- NbWS4 (space group P-6m2), +2% [11-20] uniaxial strain, lateral dimensions fixed: GFN1-xTB (tight binding) theoretical energy band gap 0.0 eV
- SiC (silicon carbide) (space group P3m1): LDA DOS within ~0.2 eV of EF 0.162 states/eV per atom
- MgAuGa (space group P-62m), -2% biaxial strain in the (11-20) plane: r2SCAN out-of-plane strain normal to (11-20) 1.973 %
- B2AsSb (space group R3m): PBE theoretical min. direct gap 1.316 eV